* ordered Mg₀.₅Zn₀.₅O [Pmc2₁], tin-on-zinc substitution (Sn_Zn), an ordered alloy: DFT (r2SCAN) unpaired electrons (charge +2) 0.0, unpaired electrons (charge +1) 1, unpaired electrons (charge 0) 0.0, local moment on the Sn atom (charge +1, in its PAW sphere) 0.18 μB